At the r²SCAN level, a dilute O solute in Sc6Hf2N7 [P-3m1] shows a solution energy of O on the N site of -7.55 eV, a heat of solution of oxygen on the nitrogen sublattice at the solubility limit of -0.54 eV and a change in supercell volume on replacing one nitrogen atom with oxygen of -1.3 Å^3.
At the r²SCAN level, a dilute O solute in Y2HfN3 [R-3m] shows a solution energy of O on the N site of -7.24 eV, a heat of solution of oxygen on the nitrogen sublattice at the solubility limit of -0.65 eV and a change in supercell volume on replacing one nitrogen atom with oxygen of -2.2 Å^3.